DFT results

- Hf2CSi in Pmc2_1: PET-OMAD-S (machine-learned potential) lowest optical phonon at the zone centre (negative if imaginary) 104.7 cm⁻¹
- AlCu in P-6m2: PBEsol+D3(BJ)-ATM lowest optical phonon at the zone centre (negative if imaginary) 186.4 cm⁻¹
- Sn3SSe2 in P-3m1, external pressure of 4.5 GPa: GGA-PBEsol lowest optical phonon at the zone centre (negative if imaginary) 72.52 cm⁻¹
- spinel ZnSc2O4: r²SCAN lowest optical phonon at the zone centre (negative if imaginary) 115.2 cm⁻¹
- Hf3MoN4 in Cmmm: GGA-PBEsol lowest optical phonon at the zone centre (negative if imaginary) -32.91 cm⁻¹
- LiCdPtSn in F-43m: r²SCAN lowest optical phonon at the zone centre (negative if imaginary) 106.8 cm⁻¹
- GaAlAsSb in P3m1, under biaxial strain of +1.6% in the (0001) plane, other dimensions fixed: PET-OMat-S (machine-learned potential) lowest optical phonon at the zone centre (negative if imaginary) 55.51 cm⁻¹
- AlHf2NbO8 in Cmm2: PET-OMat-S (machine-learned potential) lowest optical phonon at the zone centre (negative if imaginary) 60.52 cm⁻¹
- ordered W0.75Mo0.25O3 in P4: SevenNet-0 (machine-learned potential) lowest optical phonon at the zone centre (negative if imaginary) -86.98 cm⁻¹
- ordered Mg0.5Zn0.5O in P3m1, under biaxial strain of +1.5% in the (0001) plane, other dimensions fixed: LDA lowest optical phonon at the zone centre (negative if imaginary) 137.0 cm⁻¹, mean electronic relative permittivity 3.768
- BiSb (bismuth antimonide) in R3m: LDA lowest optical phonon at the zone centre (negative if imaginary) 76.69 cm⁻¹
- Ga4Te2SeS in P3m1: MACE-MPA-0+D3(BJ) (machine-learned potential) lowest optical phonon at the zone centre (negative if imaginary) 22.74 cm⁻¹
- ordered VSe0.5S0.5 in P-6m2: PET-OMat-S (machine-learned potential) lowest optical phonon at the zone centre (negative if imaginary) 194.9 cm⁻¹
- Ba2InVO6 in P4/mmm: PET-OMAD-S (machine-learned potential) lowest optical phonon at the zone centre (negative if imaginary) -420.6 cm⁻¹
- InGaSeTe in P-3m1, +1% biaxial strain in the (0001) plane: r2SCAN+rVV10 lowest optical phonon at the zone centre (negative if imaginary) 18.91 cm⁻¹
- Li2SeO in P-6m2: SevenNet-0 (machine-learned potential) (remark: doubtful: it relaxed to a cell whose proportions differ from the given one's by over 8%) lowest optical phonon at the zone centre (negative if imaginary) 50.38 cm⁻¹